DFT results

[DD-r²SCAN] ZnGaInO4 [P2/m, monoclinic], Ir_Ga, cation-ordered cell, minimum-energy defect configuration for every charge state (remark: not checked against measurements): relaxation volume of the defect with charge 0 = 6.0 Å³